| formula | symmetry | system | method | remark | substitutional energy [eV] |
|---|---|---|---|---|---|
| rhombohedral Sr3Sc4O9 | R3, No. 146 | Sn_Sc defect (site 2 of 4), 1 in 8 | r²SCAN+D3(BJ) | - | 6.79 |
| In6PAs5 | R3 | Ge substituting for As (site 2 of 3), 1 in 20 | MS-B86bl | doubtful: it includes the strain energy of another functional's geometry | 1.31 |
| monoclinic GeCu2O4 | C2/c, No. 15 | Au_Cu defect, 1 in 8 | SCAN+rVV10 | doubtful: it includes the strain energy of another functional's geometry | 2.91 |
| tetragonal PdF4 | I41md, No. 109 | Au_Pd defect, 1 in 8 | r²SCAN+D3(BJ)-ATM | - | 2.10 |
| monoclinic Sr2CrNbO6 | C2/m, No. 12 | S_O defect (5-fold site), 1 in 18 | r2SCAN meta-GGA | not the ground state | 4.25 |
| hexagonal La3TiBi5 | P63/mcm, No. 193 | K_La defect, 1 in 12 | r²SCAN+SOC | doubtful: it includes the strain energy of another functional's geometry | 1.80 |
| tetragonal ordered Ag3In0.5Al0.5 | P4/mmm, No. 123 | Cd_Ag defect (next to 8 Ag, 2 Al and 2 In), 1 in 24 | DFT (PBEsol) | - | 0.07 |
| monoclinic Ga4Al3N3P4 | Cm, No. 8 | S_N defect (next to 4 Al), 1 in 9 | r²SCAN+D3(BJ)-ATM | - | -0.17 |
| monoclinic Al3B2As5 | Cm, No. 8 | Ge_As defect (next to 2 Al and 2 B), 1 in 25 | rSCAN | doubtful: it includes the strain energy of another functional's geometry | 1.40 |
| cubic NiCuAl2 | Fm-3m, No. 225 | Fe_Al defect, 1 in 16 | MACE-MPA-0 (machine-learned potential) | - | 0.86 |
| AgHg2BSe4 | I-4 | Sb substituting for Hg (site 1 of 2), 1 in 8 | DFT (PBEsol) | doubtful | 1.25 |
| cooperite (PtS) | - | Mo_Pt defect, 1 in 16 | DFT (PBEsol) | - | 2.17 |
| Mg2YGe2 | I4/mmm | La substituting for Y, 1 in 5 | GAM | - | -0.56 |
| Sc4HfTiO10 | Cm | Hg substituting for Sc (site 1 of 4), 1 in 12 | DFT-LDA | doubtful: it includes the strain energy of another functional's geometry | 10.62 |
| trigonal Nb6SnS8 | P-3, No. 147 | Cl_S defect (4-fold site), 1 in 24 | r2SCAN meta-GGA | - | 0.66 |
| hexagonal Zr3O | P6322, No. 182 | Bi_Zr defect, 1 in 18 | r²SCAN+SOC | doubtful: it includes the strain energy of another functional's geometry | 1.06 |
| ilmenite-type MgGeO3 | R-3, No. 148 | Co_Mg defect, 1 in 8 | HSE06 hybrid DFT | doubtful: it includes the strain energy of another functional's geometry | 2.63 |
| brownmillerite Ca2Al2O5 | - | Y_Ca defect, 1 in 8 | DFT-LDA | doubtful: it includes the strain energy of another functional's geometry | 0.82 |
| orthorhombic Fe3Co4NiB4 | Amm2, No. 38 | Al_Co defect (next to 4 B, 2 Co and 9 Fe), 1 in 12 | r2SCAN meta-GGA | - | 0.09 |
| rhombohedral KLa2TaO6 | R3, No. 146 | Mo_Ta defect, 1 in 4 | HSE06 hybrid DFT | - | 4.27 |
| orthorhombic RuB2 | - | Ge_Ru defect, 1 in 8 | MS1 | doubtful: it includes the strain energy of another functional's geometry | 4.35 |
| Ba2Mg6Ga3 | P31m | Sn substituting for Ga, 1 in 9 | r2SCAN meta-GGA | - | -0.76 |
| orthorhombic Ba2SiS4 | Ama2, No. 40 | Ge_Si defect, 1 in 4 | HSE06 hybrid DFT | doubtful: it includes the strain energy of another functional's geometry | 1.09 |
| tetragonal VW2MoSi8 | P4/mmm, No. 123 | Ge_Si defect (next to 5 Si, 4 V and 1 W), 1 in 32 | vdW-DF3-opt1 | - | 0.54 |
| Lu2ScAlO6 | C2/m | Zr substituting for Sc, 1 in 4 | vdW-DF2 | doubtful: it includes the strain energy of another functional's geometry | 2.47 |
| rhombohedral GeSi12C | R3m, No. 160 | In_Ge defect, 1 in 4 | r2SCAN meta-GGA | - | 1.47 |
| luzonite Cu3AsS4 | - | Sn_As defect, 1 in 4 | r2SCAN meta-GGA | - | -1.14 |
| Ga2AlN3 | Pm | In substituting for Al (site 2 of 2), 1 in 8 | r2SCAN meta-GGA | - | 3.44 |
| K4ZnBi2 | C2221 | Sb substituting for Bi, 1 in 8 | WC | doubtful: it includes the strain energy of another functional's geometry | -0.21 |
| tetragonal YB4 | P4/mbm, No. 127 | Ga_B defect (site 1 of 3), 1 in 32 | PET-MAD-S 1.6 (machine-learned potential) | - | 4.55 |
| monoclinic ordered PbSe0.4Te0.6 | C2/m, No. 12 | In_Pb defect (next to 6 Se), 1 in 15 | HSE06 hybrid DFT | doubtful: it includes the strain energy of another functional's geometry | 0.72 |
| monoclinic ordered Mg0.2Cd0.4Zn0.4O | Cm, No. 8 | Fe_Zn defect (site 2 of 2), 1 in 6 | DFT (PBEsol) | - | 0.92 |